In6As5Sb (P-4m2), Zn substituting for In (site 3 of 3), 8.33% Zn
functional: r2SCAN
lattice constant a: 4.338 Å
c: 18.47 Å
⟨dNN⟩ (dopant site, 4-fold coordination): 2.487 Å
lattice volume change on a per-atom basis: -2.111 %

orthorhombic Mn2IrO4 (Cmmm)
functional: r2SCAN
mean atomic volume: 11.3 Å^3/atom

Cs3RbBi4H4 (P1)
functional: MS-PBEl
conduction-band effective mass: 0.41 m₀

hexagonal YbCdSn(10-10) surface (P-62m), t_film = 12.9 Å
functional: r2SCAN
E_vac − EF: 3.48 eV

V4SiSb2 (I4/mcm), (101) surface, 6.3 Å film
functional: PBEsol
near-Fermi-level density of states (DOS, window half-width ≈ 0.2 eV): 0.939 states/eV per atom

ScAu5, slab model of the (010) surface, ≈8 Å thick, Au → Pt substitution at the outermost Au sites
functional: PBEsol
mean nearest-neighbor separation: 2.723 Å
distance between the outermost atomic planes: 6.024 Å
nearest-neighbor distance between a substituted site and the rest of the film: 2.656 Å

orthorhombic Co2NiAgAl4 (Cmmm)
functional: PBEsol
near-Fermi-level density of states (DOS, window half-width ≈ 0.4 eV): 0.479 states/eV per atom

monoclinic CaMgMo2O8 (P2)
functional: LDA
remark: doubtful: it includes the strain energy of another functional's geometry
mixing energy relative to MgMoO4 and CaMoO4 in the P2/c structure: 21.40 meV/atom

orthorhombic Y5Rh2Au (Fmmm), palladium dopant on a gold site, sublattice concentration 1/4
functional: PBEsol
energy of substitution: 0.22 eV

tetragonal ordered Cd0.25Hg0.75Te (I-42m), neutral mercury vacancy (site 1 of 2), 32-atom supercell, elemental reference states
functional: HSE06
remark: doubtful: it includes the strain energy of another functional's geometry
formation enthalpy: 2.41 eV

cubic Sr2UNiO6 (Fm-3m)
functional: PBEsol+U
mean atomic volume: 13.4 Å^3/atom

Y5NiSe4 (I4/m), (001) surface, 11.4 Å film
functional: PBEsol
surface energy per unit area: 0.70 J/m2

trigonal Na2LiCoH6(11-20) surface (P-3m1), t_film = 7.5 Å
functional: PBEsol+DMFT
largest lasting magnetic moment of any d shell in the paramagnetic regime: 0.030 Bohr magnetons
highest instantaneous on-site magnetic moment of the d electrons: 1.175 Bohr magnetons

CaGeO3 perovskite(100) surface (Pnma), t_film = 10.6 Å
functional: r2SCAN
mean nearest-neighbor separation: 1.937 Å
slab thickness between the outermost nuclei: 9.998 Å
shortest nearest-neighbor distance: 1.751 Å

UPd2Ge2 (I4/mmm), (100) surface, 4.1 Å film
functional: PBEsol
remark: not the ground state
magnetic moment: 0.52 Bohr magnetons per atom

tetragonal CaZnPtGe2(100) surface (I-4m2), t_film = 4.2 Å
functional: HSE06
calculated energy gap: 0.00 eV

Cu3Au-type PtNi3(311) surface, t_film = 6.5 Å
functional: MEAM (force field)
surface energy per unit area: 2.03 J/m2

MoSi2-type Au2Al (I4/mmm)
functional: vdW-DF
remark: doubtful: it includes the strain energy of another functional's geometry
heat of formation: -0.22 eV atom⁻¹
observed: Au2Al (phase not stated): formation enthalpy -25 kcal/mol (298 K)

geikielite (MgTiO3), germanium dopant on an oxygen site, sublattice concentration 1/24
functional: MN15
calculated energy gap between occupied and unoccupied states: 3.428 eV

tetragonal Zr4GaSi(101) surface (P4/mcc), t_film = 8.3 Å
functional: HSE06
E_vac − EF: 3.44 eV

Cd2ZnTe3 (P1), neutral Cu interstitial, 36-atom cell, from the pure elements
functional: r²SCAN+SOC
remark: doubtful: it includes the strain energy of another functional's geometry
formation enthalpy: 2.27 eV

rhombohedral CaLaFe2O6 (R32), neutral lanthanum on the calcium site, 40-atom host supercell
functional: r²SCAN+rVV10
near-Fermi-level density of states (DOS, window half-width ≈ 0.4 eV): 0.248 states/eV per atom
spin polarization near the Fermi level: -14.03 %
total spin moment per cell: 34.92 Bohr magnetons
largest on-site spin moment: 3.640 Bohr magnetons

monoclinic ordered Sn0.5Ge0.25Si0.25 (Pm), bismuth dopant on a tin site (site 4 of 6), sublattice concentration 1/12
functional: PBEsol
near-Fermi-level density of states (DOS, window half-width ≈ 0.4 eV): 0.178 states/eV per atom

triclinic AgCu3In (P-1)
functional: PBEsol
near-Fermi-level density of states (DOS, window half-width ≈ 0.4 eV): 0.299 states/eV per atom

trigonal SnGeTe3 (P-31m)
functional: rev-vdW-DF2
heat of formation: -0.13 eV atom⁻¹

monoclinic Co2PtNi8 (C2/m)
functional: HSE06
remark: doubtful: the cells may be in different spin or electronic states, so their differences needn't come from the stated change
magnetic moment: 0.96 Bohr magnetons per atom

tetragonal Fe4Co7Pt3 (P4mm), silver dopant on an iron site (site 1 of 4), doped with 25% silver
functional: HSE06
near-Fermi-level density of states (DOS, window half-width ≈ 0.4 eV): 0.293 states/eV per atom
spin polarization near the Fermi level: -28.74 %
total spin moment per cell: 24.97 Bohr magnetons
largest on-site spin moment: 3.304 Bohr magnetons

monoclinic AgBS2 (P2_1)
functional: LDA
hole effective mass (harmonic mean over directions): 1.269 m₀

CaAl2Si2 (P63/mmc)
functional: SOGGA
near-Fermi-level density of states (DOS, window half-width ≈ 0.4 eV): 0.220 states/eV per atom

tetragonal MgMo4Ir5 (P4/mmm)
functional: r2SCAN
lattice constant a: 2.786 Å
c: 19.05 Å

Mg3Y3PdAuCu (P3), neutral Au interstitial, 27-atom cell
functional: SG4
near-Fermi-level density of states (DOS, window half-width ≈ 0.4 eV): 0.710 states/eV per atom

Mg3Rh2Cu (P4/mmm), (110) surface, 8.9 Å film
functional: optB88-vdW
remark: doubtful: it includes the strain energy of another functional's geometry
surface energy per unit area: 1.61 J/m2